Calculations on GaMg₃Sb₃ (space group P2/m) with r2SCAN meta-GGA yield a density of 4.07 g cm⁻³ and a cohesive energy Ec of 2.59 eV per atom.

With r2SCAN meta-GGA, we obtain for anti-Ruddlesden-Popper Sr4Sb2O (space group I4/mmm) a density of 4.72 g cm⁻³, an energy above the lowest-energy combination of other phases of -72 meV atom⁻¹ and a cohesive energy Ec of 3.98 eV per atom.

Calculations on RaHfN2 (space group P4/nmm) with r2SCAN meta-GGA yield a density of 9.58 g cm⁻³, an energy above the lowest-energy combination of other phases of -124 meV atom⁻¹ and a cohesive energy Ec of 5.81 eV per atom.

Calculations on Sr2Pd2Cd (space group Immm) with r2SCAN meta-GGA yield a density of 6.54 g cm⁻³, an energy above the lowest-energy combination of other phases of -6 meV atom⁻¹, a cohesive energy Ec of 3.18 eV per atom and a total DOS at the Fermi energy of 0.45 per eV per atom.

Calculations on Cd₃Ca₂ (space group P4/mbm) with DFT (PBE) yield a density of 4.87 g cm⁻³, an energy above the lowest-energy combination of other phases of 62 meV atom⁻¹, a cohesive energy Ec of 1.50 eV per atom and a total DOS at the Fermi energy of 0.74 per eV per atom.

Calculations on antiperovskite Sc3InN (space group Pm-3m) with r2SCAN meta-GGA yield a density of 4.95 g cm⁻³, an energy above the lowest-energy combination of other phases of -113 meV atom⁻¹, a cohesive energy Ec of 5.13 eV per atom and a total DOS at the Fermi energy of 0.47 per eV per atom.

Calculations on Th3C2N (space group P-3m1) with r2SCAN meta-GGA yield a density of 10.80 g cm⁻³, an energy above the lowest-energy combination of other phases of 0 meV atom⁻¹, a cohesive energy Ec of 7.18 eV per atom and a total DOS at the Fermi energy of 0.27 per eV per atom.

Calculations on Fe3Rh (space group Fm-3m) with r2SCAN meta-GGA yield a density of 8.92 g cm⁻³, an energy above the lowest-energy combination of other phases of 23 meV atom⁻¹, a cohesive energy Ec of 5.00 eV per atom and a total DOS at the Fermi energy of 0.28 per eV per atom.